rev-vdW-DF2 predicts that NaSbS2 in R-3m (remark: doubtful) has a harmonic mean of the directional hole effective masses of 0.739 m_0.
PBEsol predicts that TiTaWCo9 in P3m1 (-1.2% uniaxial strain along [0001]) has an electronic density of states near the Fermi level (within about 0.4 eV) of 1.060 states/eV per atom, a strain energy of 2.542 meV/atom and a uniaxial stress (tension positive) of -5.893 GPa.
LDA predicts that strontium niobium tin oxide (Sr$_2$NbSnO$_6$) in P4/mmm has a crystallographic density D$_x$ of 6.185 g/cm3, a mean nearest-neighbor separation of 2.171 Å, an a-axis lattice constant of 5.688 Å, a lattice parameter c of 4.006 Å and a mean distance between the niobium site and the 6 closest atoms of 2.004 Å.
PBE+D3 gives epsilon-SnAg$_3$ in Pmmn (-0.75% biaxial strain in the (001) plane) an electronic density of states near the Fermi level (within about 0.2 eV) of 0.297 states/eV per atom.
PET-MAD-S 1.6 (machine-learned potential) gives Cd2SSe in P3m1 (remark: without LO-TO splitting) a highest-frequency Γ mode without LO–TO splitting of 291 cm⁻¹.
HSE06@PBE gives Al2AsPO8 in I-4 (+1.2% biaxial strain in the (001) plane) a computed band-gap energy of 6.64 eV.
MACE-MPA-0 (machine-learned potential) gives Sc2AlGaO6 in Cm (at 12 GPa) a V/N of 10.5 Å³/atom.
LAK predicts that Sr2HfRuO6 in I4/m, tetragonal (remark: doubtful: it includes the strain energy of another functional's geometry) has a formation energy from the elements of -2.96 eV/atom.
r2SCAN predicts that BaCd2P2 in P-3m1 (at 6 GPa) has a harmonic mean of the directional hole effective masses of 0.212 m_0.
PBEsol predicts that ilmenite-type cadmium metastannate (+3% biaxial strain in the (11-20) plane) has a m$_e$* of 0.15 m_0.
PET-MAD-S 1.6 (machine-learned potential) gives the Ti-Ni compound Ti$_2$Ni in Fd$\bar{3}$m (-1.2% uniaxial strain along [001]) a strain energy of 0.589 meV/atom and a uniaxial stress (tension positive) of -1.004 GPa.
optB88-vdW gives CaBGeO in P4/nmm (remark: doubtful) an electronic density of states near the Fermi level (within about 0.2 eV) of 0.179 states/eV per atom.
PBEsol predicts that the Ru-Cu-Al compound RuCuAl$_4$ in Cmmm (-0.5% biaxial strain in the (100) plane) has an electronic density of states near the Fermi level (within about 0.2 eV) of 0.323 states/eV per atom, a strain energy of 0.568 meV/atom and a ⟨σ$_∥$⟩ (tension positive) of -1.296 GPa.
PBE predicts that tin cadmium mercury telluride (Sn$_2$CdHgTe$_4$) in Cm has a harmonic mean of the directional hole effective masses of 0.247 m_0.
GFN1-xTB (tight binding) predicts that GeSi$_4$ in R3m has a harmonic mean of the directional hole effective masses of 0.271 m_0.
revPBE gives the Pd-Au-Sn compound PdAuSn$_8$ in C222 (-1.5% uniaxial strain along [010]) an electronic density of states near the Fermi level (within about 0.2 eV) of 0.416 states/eV per atom.